[transition-state theory with Eckart tunneling on PBE0-D3(BJ)//ωB97X-D3(BJ) (ωB97X-V for some structures)] gas-phase abstraction reaction of RuCl2(CO)3 with CH3 to give RuCl(CO)3 and CH3Cl (remark: not checked against measurements): log10 of the high-pressure-limit rate constant (cm³ molecule⁻¹ s⁻¹) at 100 °C = -15.9, log10 of the high-pressure-limit rate constant (cm³ molecule⁻¹ s⁻¹) at 200 °C = -15.3, log10 of the high-pressure-limit rate constant (cm³ molecule⁻¹ s⁻¹) at 300 °C = -15.0, log10 of the high-pressure-limit rate constant (cm³ molecule⁻¹ s⁻¹) at 400 °C = -14.7
[transition-state theory with Eckart tunneling on r²SCAN-D4//ωB97X-D3(BJ) (ωB97X-V for some structures)] gas-phase reaction MoO2(acac)2 + cyclo[NHSiH2NHSiH2] → MoO2(cyclo[NSiH2NHSiH2])(acac) + Hacac, second reactant: a molecular model of a silazane ring of two Si; surface modeled: silicon nitride; Hacac: acetylacetone (enol), acac: acetylacetonate (remark: not checked against measurements; a structure keeps a stray imaginary mode): log10 of the high-pressure-limit rate constant (cm³ molecule⁻¹ s⁻¹) at 100 °C = -16.2, log10 of the high-pressure-limit rate constant (cm³ molecule⁻¹ s⁻¹) at 200 °C = -16.1, log10 of the high-pressure-limit rate constant (cm³ molecule⁻¹ s⁻¹) at 300 °C = -16.0, log10 of the high-pressure-limit rate constant (cm³ molecule⁻¹ s⁻¹) at 400 °C = -15.9
[transition-state theory with Eckart tunneling on CCSD(T)//ωB97X-D3(BJ)] gas-phase abstraction reaction of SiH(CH3)3 with CF3 to give Si(CH3)3 and CHF3 (remark: this method's rates of abstraction were about tenfold off measurements): log10 of the high-pressure-limit rate constant (cm³ molecule⁻¹ s⁻¹) at 100 °C = -16.3, log10 of the high-pressure-limit rate constant (cm³ molecule⁻¹ s⁻¹) at 200 °C = -15.8, log10 of the high-pressure-limit rate constant (cm³ molecule⁻¹ s⁻¹) at 300 °C = -15.4, log10 of the high-pressure-limit rate constant (cm³ molecule⁻¹ s⁻¹) at 400 °C = -15.0
[transition-state theory with Eckart tunneling on PW6B95-D3(BJ)//ωB97X-D3(BJ) (ωB97X-V for some structures)] gas-phase oxygen transfer MoCp(CO)(NO) + N2O → MoOCp(CO)(NO) + N2 (remark: the same calculation in ωB97M-V missed its lab check on rates; overstated, as the saddle lies below the reactants; a far lower saddle may exist): log10 of the high-pressure-limit rate constant (cm³ molecule⁻¹ s⁻¹) at 100 °C = -15.3, log10 of the high-pressure-limit rate constant (cm³ molecule⁻¹ s⁻¹) at 200 °C = -15.0, log10 of the high-pressure-limit rate constant (cm³ molecule⁻¹ s⁻¹) at 300 °C = -14.8, log10 of the high-pressure-limit rate constant (cm³ molecule⁻¹ s⁻¹) at 400 °C = -14.7
[transition-state theory with Eckart tunneling on PBE0-D3(BJ)//ωB97X-D3(BJ)] abstraction Al(CH3)2Cl(g) + Br(g) → Al(CH2)(CH3)Cl(g) + HBr(g) (remark: the pair may be trapped as a complex): log10 of the high-pressure-limit rate constant (cm³ molecule⁻¹ s⁻¹) at 100 °C = -15.1, log10 of the high-pressure-limit rate constant (cm³ molecule⁻¹ s⁻¹) at 200 °C = -14.2, log10 of the high-pressure-limit rate constant (cm³ molecule⁻¹ s⁻¹) at 300 °C = -13.6, log10 of the high-pressure-limit rate constant (cm³ molecule⁻¹ s⁻¹) at 400 °C = -13.2
[transition-state theory with Eckart tunneling on r²SCAN-D4//ωB97X-D3(BJ)] homogeneous gas-phase protolytic reaction between GeH(OCH3)3 and CH3OH producing Ge(OCH3)4 and H2 (remark: the same calculation in ωB97M-V missed its lab check on rates): log10 of the high-pressure-limit rate constant (cm³ molecule⁻¹ s⁻¹) at 100 °C = -30.6, log10 of the high-pressure-limit rate constant (cm³ molecule⁻¹ s⁻¹) at 200 °C = -27.4, log10 of the high-pressure-limit rate constant (cm³ molecule⁻¹ s⁻¹) at 300 °C = -25.2, log10 of the high-pressure-limit rate constant (cm³ molecule⁻¹ s⁻¹) at 400 °C = -23.7
[transition-state theory with Eckart tunneling on r²SCAN-D4//ωB97X-D3(BJ)] RhH(CO)4 + SiF2 → Rh(SiHF2)(CO)4 (insertion, gas phase) (remark: the same calculation in ωB97M-V missed its lab check on rates; may be far slower at low pressure): log10 of the high-pressure-limit rate constant (cm³ molecule⁻¹ s⁻¹) at 100 °C = -22.4, log10 of the high-pressure-limit rate constant (cm³ molecule⁻¹ s⁻¹) at 200 °C = -20.8, log10 of the high-pressure-limit rate constant (cm³ molecule⁻¹ s⁻¹) at 300 °C = -19.7, log10 of the high-pressure-limit rate constant (cm³ molecule⁻¹ s⁻¹) at 400 °C = -18.9
[transition-state theory with Eckart tunneling on PW6B95-D3(BJ)//ωB97X-D3(BJ)] gas-phase abstraction Ti(CH3CH(CH3)O)4 + CH3 → Ti(CH3CH(CH2)O)(CH3CH(CH3)O)3 + CH4 (remark: not checked against measurements): log10 of the high-pressure-limit rate constant (cm³ molecule⁻¹ s⁻¹) at 100 °C = -18.9, log10 of the high-pressure-limit rate constant (cm³ molecule⁻¹ s⁻¹) at 200 °C = -17.9, log10 of the high-pressure-limit rate constant (cm³ molecule⁻¹ s⁻¹) at 300 °C = -17.2, log10 of the high-pressure-limit rate constant (cm³ molecule⁻¹ s⁻¹) at 400 °C = -16.6
[transition-state theory with Eckart tunneling on PBE0-D3(BJ)//ωB97X-D3(BJ)] gas-phase ligand-exchange reaction NbF5 + In(CH3)3 → Nb(CH3)F4 + In(CH3)2F (remark: not checked against measurements; in ωB97M-V at 300 °C it's limited by the products' separation, so only an upper bound; overstated, as the saddle lies below the reactants): log10 of the high-pressure-limit rate constant (cm³ molecule⁻¹ s⁻¹) at 100 °C = -14.6, log10 of the high-pressure-limit rate constant (cm³ molecule⁻¹ s⁻¹) at 200 °C = -13.4, log10 of the high-pressure-limit rate constant (cm³ molecule⁻¹ s⁻¹) at 300 °C = -12.8, log10 of the high-pressure-limit rate constant (cm³ molecule⁻¹ s⁻¹) at 400 °C = -12.9
[transition-state theory with Eckart tunneling on PBE0-D3(BJ)//ωB97X-D3(BJ)] SiH3N(CH3)2 + SiHCl → CH3N(CH3)SiH2SiH2Cl (insertion, gas phase) (remark: the same calculation in ωB97M-V missed its lab check on rates; overstated, as the saddle lies below the reactants; may be far slower at low pressure): log10 of the high-pressure-limit rate constant (cm³ molecule⁻¹ s⁻¹) at 100 °C = -9.4, log10 of the high-pressure-limit rate constant (cm³ molecule⁻¹ s⁻¹) at 200 °C = -9.8, log10 of the high-pressure-limit rate constant (cm³ molecule⁻¹ s⁻¹) at 300 °C = -10.5, log10 of the high-pressure-limit rate constant (cm³ molecule⁻¹ s⁻¹) at 400 °C = -11.1
[transition-state theory with Eckart tunneling on PW6B95-D3(BJ)//ωB97X-D3(BJ)] gas-phase ligand exchange Sc(Me-amd)3 + BH3 → ScH(Me-amd)2 + BH2N(C(CH3)(NCH3))(CH3), Me-amd: N,N'-dimethylacetamidinate (remark: not checked against measurements; a lower saddle may exist; overstated, as the saddle lies below the reactants; the pair may be trapped as a complex): log10 of the high-pressure-limit rate constant (cm³ molecule⁻¹ s⁻¹) at 100 °C = -14.8, log10 of the high-pressure-limit rate constant (cm³ molecule⁻¹ s⁻¹) at 200 °C = -14.6, log10 of the high-pressure-limit rate constant (cm³ molecule⁻¹ s⁻¹) at 300 °C = -14.4, log10 of the high-pressure-limit rate constant (cm³ molecule⁻¹ s⁻¹) at 400 °C = -14.3
[transition-state theory with Eckart tunneling on r²SCAN-D4//ωB97X-D3(BJ)] gas-phase ligand exchange TaH3Cp2 + Al(CH3)3 → TaH3(CH3)Cp + Al(CH3)2Cp (remark: not checked against measurements): log10 of the high-pressure-limit rate constant (cm³ molecule⁻¹ s⁻¹) at 100 °C = -36.9, log10 of the high-pressure-limit rate constant (cm³ molecule⁻¹ s⁻¹) at 200 °C = -32.4, log10 of the high-pressure-limit rate constant (cm³ molecule⁻¹ s⁻¹) at 300 °C = -29.4, log10 of the high-pressure-limit rate constant (cm³ molecule⁻¹ s⁻¹) at 400 °C = -27.3
[transition-state theory with Eckart tunneling on r²SCAN-D4//ωB97X-D3(BJ)] homogeneous gas-phase protolytic reaction between WBr5 and N2H4 producing W(NH2NH)Br4 and HBr (remark: the same calculation in ωB97M-V missed its lab check on rates; overstated, as the saddle lies below the reactants; strong spin-orbit coupling is left out): log10 of the high-pressure-limit rate constant (cm³ molecule⁻¹ s⁻¹) at 100 °C = -11.4, log10 of the high-pressure-limit rate constant (cm³ molecule⁻¹ s⁻¹) at 200 °C = -12.2, log10 of the high-pressure-limit rate constant (cm³ molecule⁻¹ s⁻¹) at 300 °C = -12.6, log10 of the high-pressure-limit rate constant (cm³ molecule⁻¹ s⁻¹) at 400 °C = -12.9
[transition-state theory with Eckart tunneling on ωB97M-V//ωB97X-D3(BJ)] Cu + SiCl3I product channel of the gas-phase CuI + SiCl3 reaction (remark: not checked against measurements; overstated, as the saddle lies below the reactants): log10 of the high-pressure-limit rate constant (cm³ molecule⁻¹ s⁻¹) at 100 °C = -10.7, log10 of the high-pressure-limit rate constant (cm³ molecule⁻¹ s⁻¹) at 200 °C = -11.4, log10 of the high-pressure-limit rate constant (cm³ molecule⁻¹ s⁻¹) at 300 °C = -11.9, log10 of the high-pressure-limit rate constant (cm³ molecule⁻¹ s⁻¹) at 400 °C = -12.3
[transition-state theory with Eckart tunneling on ωB97M-V//ωB97X-D3(BJ)] gas-phase abstraction reaction of Hf(CH3O)4 with NH2 to give Hf(CH3O)3(HCHO) and NH3 (remark: not checked against measurements; overstated, as the saddle lies below the reactants): log10 of the high-pressure-limit rate constant (cm³ molecule⁻¹ s⁻¹) at 100 °C = -12.0, log10 of the high-pressure-limit rate constant (cm³ molecule⁻¹ s⁻¹) at 200 °C = -12.3, log10 of the high-pressure-limit rate constant (cm³ molecule⁻¹ s⁻¹) at 300 °C = -12.4, log10 of the high-pressure-limit rate constant (cm³ molecule⁻¹ s⁻¹) at 400 °C = -12.4
[transition-state theory with Eckart tunneling on PW6B95-D3(BJ)//ωB97X-D3(BJ) (ωB97X-V for some structures)] WF6 + GeH2 → W(GeH2F)F5 (insertion, gas phase) (remark: the same calculation in ωB97M-V missed its lab check on rates; may be far slower at low pressure): log10 of the high-pressure-limit rate constant (cm³ molecule⁻¹ s⁻¹) at 100 °C = -14.7, log10 of the high-pressure-limit rate constant (cm³ molecule⁻¹ s⁻¹) at 200 °C = -14.2, log10 of the high-pressure-limit rate constant (cm³ molecule⁻¹ s⁻¹) at 300 °C = -13.9, log10 of the high-pressure-limit rate constant (cm³ molecule⁻¹ s⁻¹) at 400 °C = -13.7
[transition-state theory with Eckart tunneling on PBE0-D3(BJ)//ωB97X-D3(BJ)] the gas-phase protolysis Pt(MeCp)(CH3)3 + CH3SH → Pt(CH3S)(MeCp)(CH3)2 + CH4 (remark: the same calculation in ωB97M-V missed its lab check on rates): log10 of the high-pressure-limit rate constant (cm³ molecule⁻¹ s⁻¹) at 100 °C = -30.6, log10 of the high-pressure-limit rate constant (cm³ molecule⁻¹ s⁻¹) at 200 °C = -27.3, log10 of the high-pressure-limit rate constant (cm³ molecule⁻¹ s⁻¹) at 300 °C = -25.1, log10 of the high-pressure-limit rate constant (cm³ molecule⁻¹ s⁻¹) at 400 °C = -23.5
[transition-state theory with Eckart tunneling on r²SCAN-D4//ωB97X-D3(BJ)] abstraction Nb(CH3O)5(g) + O(g) → Nb(CH3O)4(HCHO)(g) + OH(g) (remark: not checked against measurements; overstated, as the saddle lies below the reactants): log10 of the high-pressure-limit rate constant (cm³ molecule⁻¹ s⁻¹) at 100 °C = -9.2, log10 of the high-pressure-limit rate constant (cm³ molecule⁻¹ s⁻¹) at 200 °C = -9.2, log10 of the high-pressure-limit rate constant (cm³ molecule⁻¹ s⁻¹) at 300 °C = -9.2, log10 of the high-pressure-limit rate constant (cm³ molecule⁻¹ s⁻¹) at 400 °C = -9.1
[transition-state theory with Eckart tunneling on ωB97M-V//ωB97X-D3(BJ)] gas-phase abstraction dicarbonyl(ethylcyclopentadienyl)rhodium + CH3 → Rh(cyclo[C(CHCH3)CHCHCHCH])(CO)2 + CH4 (remark: not checked against measurements): log10 of the high-pressure-limit rate constant (cm³ molecule⁻¹ s⁻¹) at 100 °C = -18.1, log10 of the high-pressure-limit rate constant (cm³ molecule⁻¹ s⁻¹) at 200 °C = -17.2, log10 of the high-pressure-limit rate constant (cm³ molecule⁻¹ s⁻¹) at 300 °C = -16.5, log10 of the high-pressure-limit rate constant (cm³ molecule⁻¹ s⁻¹) at 400 °C = -15.9
[transition-state theory with Eckart tunneling on PW6B95-D3(BJ)//ωB97X-D3(BJ) (ωB97X-V for some structures)] homogeneous gas-phase protolytic reaction between WH(O)F3 and H2 producing WH2(O)F2 and HF (remark: the same calculation in ωB97M-V missed its lab check on rates): log10 of the high-pressure-limit rate constant (cm³ molecule⁻¹ s⁻¹) at 100 °C = -33.5, log10 of the high-pressure-limit rate constant (cm³ molecule⁻¹ s⁻¹) at 200 °C = -29.0, log10 of the high-pressure-limit rate constant (cm³ molecule⁻¹ s⁻¹) at 300 °C = -26.0, log10 of the high-pressure-limit rate constant (cm³ molecule⁻¹ s⁻¹) at 400 °C = -23.9
[transition-state theory with Eckart tunneling on r²SCAN-D4//ωB97X-D3(BJ)] SiH3N(CH3)2 + GeH2 → CH3N(CH3)SiH2GeH3 (insertion, gas phase) (remark: the same calculation in ωB97M-V missed its lab check on rates; part of the path wasn't followed, so the barrier may be higher; overstated, as the saddle lies below the reactants; may be far slower at low pressure): log10 of the high-pressure-limit rate constant (cm³ molecule⁻¹ s⁻¹) at 100 °C = -9.4, log10 of the high-pressure-limit rate constant (cm³ molecule⁻¹ s⁻¹) at 200 °C = -9.4, log10 of the high-pressure-limit rate constant (cm³ molecule⁻¹ s⁻¹) at 300 °C = -9.4, log10 of the high-pressure-limit rate constant (cm³ molecule⁻¹ s⁻¹) at 400 °C = -9.4
[transition-state theory with Eckart tunneling on PBE0-D3(BJ)//ωB97X-D3(BJ)] homogeneous gas-phase protolytic reaction between HfF3I and HI producing HfF2I2 and HF (remark: the same calculation in ωB97M-V missed its lab check on rates): log10 of the high-pressure-limit rate constant (cm³ molecule⁻¹ s⁻¹) at 100 °C = -17.2, log10 of the high-pressure-limit rate constant (cm³ molecule⁻¹ s⁻¹) at 200 °C = -16.3, log10 of the high-pressure-limit rate constant (cm³ molecule⁻¹ s⁻¹) at 300 °C = -15.8, log10 of the high-pressure-limit rate constant (cm³ molecule⁻¹ s⁻¹) at 400 °C = -15.3
[transition-state theory with Eckart tunneling on ωB97M-V//ωB97X-D3(BJ) (ωB97X-V for some structures)] gas-phase proton-transfer ligand exchange between Ni(acac)2 and HCOOH forming Ni(HCOO)(acac) + Hacac, Hacac: acetylacetone (enol), acac: acetylacetonate (remark: this method missed its lab check on rates; a ground state's spin is unsure; overstated, as the saddle lies below the reactants; another path may be far faster): log10 of the high-pressure-limit rate constant (cm³ molecule⁻¹ s⁻¹) at 100 °C = -14.9, log10 of the high-pressure-limit rate constant (cm³ molecule⁻¹ s⁻¹) at 200 °C = -14.9, log10 of the high-pressure-limit rate constant (cm³ molecule⁻¹ s⁻¹) at 300 °C = -14.9, log10 of the high-pressure-limit rate constant (cm³ molecule⁻¹ s⁻¹) at 400 °C = -14.9
[transition-state theory with Eckart tunneling on PW6B95-D3(BJ)//ωB97X-D3(BJ)] gas-phase oxidative addition WCp2 + HF → WHCp2F (remark: the same calculation in ωB97M-V missed its lab check on rates; needs a change of spin, so may be far slower; may be far slower at low pressure; a path in another spin may be far faster; strong spin-orbit coupling is left out): log10(k_∞/cm³ molecule⁻¹ s⁻¹) at 100 °C on the triplet surface = -21.1, log10(k_∞/cm³ molecule⁻¹ s⁻¹) at 200 °C on the triplet surface = -19.3, log10(k_∞/cm³ molecule⁻¹ s⁻¹) at 300 °C on the triplet surface = -18.1, log10(k_∞/cm³ molecule⁻¹ s⁻¹) at 400 °C on the triplet surface = -17.2
[transition-state theory with Eckart tunneling on PW6B95-D3(BJ)//ωB97X-D3(BJ)] gas-phase abstraction reaction of SiH(CH3)3 with CF3 to give SiH(CH2)(CH3)2 and CHF3: log10 of the high-pressure-limit rate constant (cm³ molecule⁻¹ s⁻¹) at 100 °C = -17.6, log10 of the high-pressure-limit rate constant (cm³ molecule⁻¹ s⁻¹) at 200 °C = -16.9, log10 of the high-pressure-limit rate constant (cm³ molecule⁻¹ s⁻¹) at 300 °C = -16.4, log10 of the high-pressure-limit rate constant (cm³ molecule⁻¹ s⁻¹) at 400 °C = -16.0
[transition-state theory with Eckart tunneling on PW6B95-D3(BJ)//ωB97X-D3(BJ)] gas-phase protolysis Mo(N(CH3)2)4 + (CH3)2NNH2 → Mo(CH3N(CH3)NH)(N(CH3)2)3 + HN(CH3)2 (remark: the same calculation in ωB97M-V missed its lab check on rates; part of the path wasn't followed, so the barrier may be higher): log10 of the high-pressure-limit rate constant (cm³ molecule⁻¹ s⁻¹) at 100 °C = -24.9, log10 of the high-pressure-limit rate constant (cm³ molecule⁻¹ s⁻¹) at 200 °C = -23.1, log10 of the high-pressure-limit rate constant (cm³ molecule⁻¹ s⁻¹) at 300 °C = -21.8, log10 of the high-pressure-limit rate constant (cm³ molecule⁻¹ s⁻¹) at 400 °C = -20.9
[transition-state theory with Eckart tunneling on r²SCAN-D4//ωB97X-D3(BJ)] homogeneous gas-phase protolytic reaction between SiH2Cl2 and HBr producing SiHBrCl2 and H2 (remark: the same calculation in ωB97M-V missed its lab check on rates): log10 of the high-pressure-limit rate constant (cm³ molecule⁻¹ s⁻¹) at 100 °C = -31.0, log10 of the high-pressure-limit rate constant (cm³ molecule⁻¹ s⁻¹) at 200 °C = -27.2, log10 of the high-pressure-limit rate constant (cm³ molecule⁻¹ s⁻¹) at 300 °C = -24.6, log10 of the high-pressure-limit rate constant (cm³ molecule⁻¹ s⁻¹) at 400 °C = -22.8
[transition-state theory with Eckart tunneling on PW6B95-D3(BJ)//ωB97X-D3(BJ)] the gas-phase ligand exchange W(CH3)3F3 + Al(CH3)3 → W(CH3)4F2 + Al(CH3)2F (remark: not checked against measurements; overstated, as the saddle lies below the reactants): log10 of the high-pressure-limit rate constant (cm³ molecule⁻¹ s⁻¹) at 100 °C = -9.9, log10 of the high-pressure-limit rate constant (cm³ molecule⁻¹ s⁻¹) at 200 °C = -11.0, log10 of the high-pressure-limit rate constant (cm³ molecule⁻¹ s⁻¹) at 300 °C = -11.9, log10 of the high-pressure-limit rate constant (cm³ molecule⁻¹ s⁻¹) at 400 °C = -12.4
[transition-state theory with Eckart tunneling on r²SCAN-D4//ωB97X-D3(BJ)] the gas-phase protolysis Ti(CH3O)2F2 + CH3OH → Ti(CH3O)3F + HF (remark: the same calculation in ωB97M-V missed its lab check on rates): log10 of the high-pressure-limit rate constant (cm³ molecule⁻¹ s⁻¹) at 100 °C = -16.8, log10 of the high-pressure-limit rate constant (cm³ molecule⁻¹ s⁻¹) at 200 °C = -16.2, log10 of the high-pressure-limit rate constant (cm³ molecule⁻¹ s⁻¹) at 300 °C = -15.9, log10 of the high-pressure-limit rate constant (cm³ molecule⁻¹ s⁻¹) at 400 °C = -15.7
[transition-state theory with Eckart tunneling on PW6B95-D3(BJ)//ωB97X-D3(BJ)] gas-phase ligand-exchange reaction Pt(CH2CHCH2)2 + BH3 → PtH(CH2CHCH2) + BH2CH2CHCH2 (remark: not checked against measurements): log10 of the high-pressure-limit rate constant (cm³ molecule⁻¹ s⁻¹) at 100 °C = -17.8, log10 of the high-pressure-limit rate constant (cm³ molecule⁻¹ s⁻¹) at 200 °C = -15.4, log10 of the high-pressure-limit rate constant (cm³ molecule⁻¹ s⁻¹) at 300 °C = -14.1, log10 of the high-pressure-limit rate constant (cm³ molecule⁻¹ s⁻¹) at 400 °C = -13.6
[transition-state theory with Eckart tunneling on ωB97M-V//ωB97X-D3(BJ)] gas-phase reaction Ru(C2H5)Cp(CO)2 + SiH3OH → Ru(OSiH3)Cp(CO)2 + C2H6, second reactant: a molecular model of a lone silanol, in its smallest model; surface modeled: silica (remark: not checked against measurements): log10 of the high-pressure-limit rate constant (cm³ molecule⁻¹ s⁻¹) at 100 °C = -35.9, log10 of the high-pressure-limit rate constant (cm³ molecule⁻¹ s⁻¹) at 200 °C = -31.5, log10 of the high-pressure-limit rate constant (cm³ molecule⁻¹ s⁻¹) at 300 °C = -28.6, log10 of the high-pressure-limit rate constant (cm³ molecule⁻¹ s⁻¹) at 400 °C = -26.5
[transition-state theory with Eckart tunneling on ωB97M-V//ωB97X-D3(BJ)] gas-phase ligand-exchange reaction BBr3 + Al(C2H5)3 → BBr2CH2CH3 + Al(C2H5)2Br (remark: not checked against measurements; overstated, as the saddle lies below the reactants): log10 of the high-pressure-limit rate constant (cm³ molecule⁻¹ s⁻¹) at 100 °C = -15.7, log10 of the high-pressure-limit rate constant (cm³ molecule⁻¹ s⁻¹) at 200 °C = -15.7, log10 of the high-pressure-limit rate constant (cm³ molecule⁻¹ s⁻¹) at 300 °C = -15.7, log10 of the high-pressure-limit rate constant (cm³ molecule⁻¹ s⁻¹) at 400 °C = -15.6